Simulation summary

DFT-r2SCAN run on orthorhombic Al3Ga4N4As3 (#44) finished: mass density = 4.938 g/cm^3, average nearest-neighbor distance = 2.116 angstrom, a = 3.542 angstrom, unit-cell parameter b = 3.548 angstrom, lattice parameter c = 34.28 angstrom, mean As-site bond distance (CN = 4) = 2.357 angstrom
DFT-PBEsol run on rhombohedral CsLuO2 (#166) finished: mass density = 8.195 g/cm^3, average nearest-neighbor distance = 2.455 angstrom, a = 3.435 angstrom, lattice parameter c = 20.22 angstrom, mean Lu-site bond distance (CN = 6) = 2.270 angstrom; vs experimental value: CsLuO2 (phase not stated): density = 7.8 g/cm³
DFT-r2SCAN run on orthorhombic MnCr2Co5 (#65) finished: mass density = 9.177 g/cm^3, average nearest-neighbor distance = 2.415 angstrom, a = 6.844 angstrom, unit-cell parameter b = 6.999 angstrom, lattice parameter c = 3.427 angstrom, mean Mn-site bond distance (CN = 12) = 2.434 angstrom
DFT-HSE06 run on rhombohedral Mg2Hg3Zn2Se7 (#160) finished: mass density = 5.917 g/cm^3, average nearest-neighbor distance = 2.560 angstrom, a = 4.223 angstrom, lattice parameter c = 72.71 angstrom, mean Se-site bond distance (CN = 4) = 2.592 angstrom
DFT-r2SCAN run on monoclinic Nb2CoAl4 (#8) finished: mass density = 5.436 g/cm^3, average nearest-neighbor distance = 2.611 angstrom, a = 10.55 angstrom, unit-cell parameter b = 2.965 angstrom, lattice parameter c = 7.026 angstrom, β angle of the conventional unit cell = 101.5 °
DFT-r2SCAN run on tetragonal Pb2BeSSe2 (#107) finished: mass density = 6.785 g/cm^3, average nearest-neighbor distance = 2.411 angstrom, a = 4.185 angstrom, lattice parameter c = 17.14 angstrom, mean Be-site bond distance (CN = 6) = 2.688 angstrom
rev-vdW-DF2 run on NaCl-type tin selenide, Pmmn before relaxation finished: mass density = 5.995 g/cm^3, average nearest-neighbor distance = 3.014 angstrom, a = 6.028 angstrom, minimum Sn–neighbor distance d_min = 3.014 angstrom; vs experimental value: a = 6.02 Å (cF8); SnSe (orthorhombic distorted rock salt, Pnma): density = 6.18 g/cm³ (300 K)
DFT-PBEsol run on rhombohedral Ta3Y2S6 (#155) finished: mass density = 7.532 g/cm^3, average nearest-neighbor distance = 2.525 angstrom, a = 5.772 angstrom, lattice parameter c = 20.93 angstrom, mean Y-site bond distance (CN = 9) = 2.929 angstrom